Computed values

At the transition-state theory on r2SCAN+rVV10 (no better than guessing on published processes) level, the initial uptake of HfCl4 with no inhibitor on Mo(110), with half a layer of O in threefold hollows (2×1) versus amorphous SiO2 with 4.1 OH per nm² (precursor at 10 Pa) (remark: this method missed its lab check on sticking probabilities; first steps on ideal surfaces, not a film's selectivity; one patch of a glass that a learned potential made; the slab has a lower form; this approach missed its lab check on selectivity; uptake on O-covered Mo may be too high) shows a log10 of the uptake rate on O-covered Mo over that on SiO2 (150 °C) of 0.0, a log10 of the uptake rate on O-covered Mo over that on SiO2 (250 °C) of 0.0 and a log10 of the uptake rate on O-covered Mo over that on SiO2 (350 °C) of 0.0.